Computed values

r2SCAN meta-GGA gives Sc3ZrN3 in C2/m a ΔE_f of -1.82 eV atom⁻¹.
r²SCAN+U gives Nb4O12V in P1, no. 1 (remark: the magnetic order is undecided) a magnetization M of 0.06 μB per atom.
rev-vdW-DF2 gives Sn2Te3 in R-3, no. 148 a theoretical difference between the minimum direct gap and the fundamental band gap of the freestanding monolayer of 0.00 eV, a monolayer ionization potential of 5.60 eV, a ΔE_vac across an isolated layer of 0.00 eV, a theoretical band gap increase from bulk to freestanding monolayer of 0.57 eV and an areal magnetization of an isolated monolayer of 0 μB per nm².
Meep, on r²SCAN gives AlNi7 in Fm-3m, no. 225 a dense-line contrast of the mask of 93.8 % and a mask ΔBF between two pitches of 10.2 nm.
phonons at Γ and the response to a field (r²SCAN+rVV10) predicts that GeHfTe4 in Cmc21, no. 36 has an ε_s (AMSET input) of 16.5 and an effective polar optical phonon energy of 15 meV.
r2SCAN meta-GGA predicts that the (331) surface of Cd3ZnSe4 in P-43m has a surface energy γ of 0.49 J m-2.
r2SCAN meta-GGA gives a (10-12) slab of N4Sc3Ta in P63/mmc, no. 194 a vacuum work function of 3.09 eV.
r2SCAN meta-GGA predicts that Cd2Cu in Fddd, no. 70 has a ΔE_f of 0.01 eV atom⁻¹.
r²SCAN+rVV10 gives MgZrO3 in R-3 an incompressibility of 159 GPa.
r2SCAN meta-GGA gives Fe2Co4GaSi in R-3m a density of 8.30 g/cm3, a signed distance to the hull of all other phases (positive above) of -8 meV/atom, a cohesive energy of 4.81 eV atom⁻¹ and a density of states at the Fermi level of 0.16 per eV per atom.
r2SCAN meta-GGA gives InTa2Se4 in Imm2 an rms Fermi velocity of 3.45 10⁵ m/s, an intraband plasma frequency for a-axis polarisation of 2.46 eV, a plasma frequency ω_p along b of 0.43 eV and a c-axis plasma energy ħω_p of 2.77 eV.
r2SCAN meta-GGA predicts that Cd6InSr2 in P-3m1, no. 164 has a magnetization M of 0.00 μB per atom.
PBEsol, with HSE06's band energies predicts that BaZnO2 in P3121 has an n-type weighted mobility μ_n(m_d*/m_0)^(3/2) of 16 cm2/V·s and a mobility of electrons along the unique axis c of a uniaxial crystal of 72 cm2/V·s.
the RPA on the bulk modulus (on r²SCAN's orbitals) gives stannite CdCu2SiTe4 in I-42m, no. 121 a random phase approximation (RPA) bulk modulus B of 57 GPa.
r2SCAN meta-GGA gives SbTaZr in I4/mmm, no. 139 an incompressibility of 141 GPa.
r²SCANh gives B2HgO6Sn in R-3, no. 148 an electronic part of the relative permittivity (ε_el) of 3.58, a lowest optical phonon frequency at Γ of 101 cm⁻¹ and a maximum zone-center phonon frequency with LO-TO splitting of 1399 cm⁻¹.